Calculated properties

- ZrTiGe (P4/nmm): HSE12 (remark: doubtful: the average over energy may be far from the value at the Fermi level itself, and can even change the other way) density of states within about 0.2 eV of the Fermi energy 0.530 states/eV per atom
- CdBa₂O₃ (Immm): DFT (r2SCAN) (remark: without LO-TO splitting) highest optical phonon frequency at Γ 377 cm^-1
- rock-salt PbSe (Fm3̄m), biaxial ε_∥ = -0.5%, (110) plane: rev-vdW-DF2 theoretical E_g (direct) 0.317 eV [experiment: unstrained PbSe (rocksalt, Fm-3m): smallest direct gap = 0.29 eV (300 K, direct)]
- Ba2MoO4 (I4/mmm): hybrid DFT (HSE06) lowest q = 0 optical phonon frequency ν_opt (minus sign if imaginary) 93.02 cm^-1
- BaMg5P4 (P-3m1): SevenNet-0+D3(BJ) (machine-learned potential) lowest q = 0 optical phonon frequency ν_opt (minus sign if imaginary) 65.40 cm^-1
- CaCsBrCl₂ (P4/mbm): DFT (r2SCAN) average volume per atom 33.2 A^3/atom
- Hf2Ge2SeS (P4mm): N12 elastic stiffness c44 87.34 GPa, ν_H 0.235, polycrystalline longitudinal sound velocity 4.990 km s⁻¹, speed of sound (shear waves, polycrystal) 2.938 km s⁻¹, Debye temperature derived from elastic moduli 375.4 K
- ZnAg₂Sr (R3̄m): DFT (r2SCAN) basal-plane ρ_e-ph at 300 K 9.755 micro-ohm cm, phonon-limited resistivity along the c axis at 300 K 40.44 micro-ohm cm, electron-phonon interaction constant lambda 0.453, mean free path of electrons at 300 K 9.998 nm